| Formula | Case | Functional | Remark | Al 2p3/2 binding energy shift relative to the substrate peak [eV] |
|---|---|---|---|---|
| OH-terminated α-Al<sub>2</sub>O<sub>3</sub>(0001) with terminal and bridging OH densities of 5.1 and 5.1 nm⁻², respectively | surface Al atom (bonded to 3 O, and to Cl of the adsorbate; 1.7 Å below the adsorbate-free surface's top heavy atom) beside reacted SiH2Cl2 (split into ClH3OSi (with OH from the slab, with no bond to the surface) and Cl (on Al)), surface coverage 0.73 nm⁻² | PBEsol ΔSCF on r²SCAN+rVV10 geometries | its lab check passed, but had no case like this; other products may be lower | 0.13 |